crystal  case  functional  remark  log10 reaction rate (s⁻¹ per free site, from the gas, 1 Torr, 400 °C)  log10 reaction rate (s⁻¹ per free site, from the gas, 1 Torr, 600 °C)  log10 reaction rate (s⁻¹ per free site, from the gas, 1 Torr, 800 °C)  log10 reaction rate (s⁻¹ per free site, from the gas, 1 Torr, 1000 °C)  log10(kf/s⁻¹) at 400 °C starting from the adsorbed pre-reaction complex  log10(kf/s⁻¹) at 600 °C starting from the adsorbed pre-reaction complex
clean Si(111)-2×2 with adatoms  reaction SiH3Cl(g) → SiH3* + Cl* (dissociative adsorption; SiH3 goes to the Si rest atom and Cl to the Si adatom) at an adatom and the nearest rest atom (bare Si and bare Si), 1.54 nm² cell  transition-state theory on rev-vdW-DF2//r2SCAN+rVV10  r2SCAN+rVV10 missed its lab check on barriers  3.2  3.0  2.9  2.8  10.1  10.3